[HSE06] Cu2ZnSiS3Se [Cm], (010) surface, 11.1 Å film: ionization energy = 6.4 eV
[PBEsol] MnFe2C [P21/c]: volume = 9 Å3/atom
[HSE06] Li3SmBi2 [P-3m1]: net magnetic moment μ = 0.9 μ_B/atom
[optPBE-vdW] Zn4SSeTe2 [R3m]: computed widest gap in the density of states around EF = 0.356 eV, computed gap between the highest occupied and lowest unoccupied levels = 0.356 eV
[PBEsol] PtAg, (10-11) film, about 9 Å thick ({20-21} on the underlying hexagonal axes), with Zn for the outermost Ag: work function Φ = 4.9 eV
[PBEsol] Ge1 Sc4 Te4 [C2/m]: computed E_gap = 0.0 eV
[HSE06] Hg1 Se2 Sn1 [R3m], 2D form, thickness of 3 layers (remark: doubtful: the run may have ended in a false, metastable or unconverged electronic or spin state): electron affinity χ = 4.2 eV
[MACE-MPA-0 (machine-learned potential)] Ir2 Mo1 [I41/amd]: ΔEf = -0.3 eV/atom
[r2SCAN+rVV10] Fe13 Ir3 [P4/mmm]: net magnetic moment μ = 2.4 μ_B/atom
[PBEsol] Al2 As2 In3 N3 [Cm], neutral Li(i) defect, 30-site supercell: DOS within ~0.4 eV of EF = 0.122 states/eV per atom
[PBEsol] Cu1 S3 Sb1 [C2/m]: volume = 24 Å3/atom
[r2SCAN] Ga2 Mg3 O8 Sn1 [Cm], Cu(Mg) defect (site 1 of 3), sublattice concentration 1/6: net spin magnetisation per cell = 1 μ_B, largest atomic spin magnetic moment = 0.708 μ_B
[PBEsol] Ru2 W1 [I41/amd] (remark: without LO-TO splitting): top zone-centre optical mode = 233 cm^-1
[MS1] TiV4Pt5 [P4/mmm]: DOS within ~0.2 eV of EF = 0.668 states/eV per atom
[EAM (force field)] Fe1 Mo1 Ti2 [P4/mmm]: lowest zone-centre optic mode frequency (negative when imaginary) = 163.3 cm^-1
[PBEsol] Mg2 Rh1 [I4/mcm], Ag(Mg) defect, sublattice concentration 1/16: energy of substitution = 0.9 eV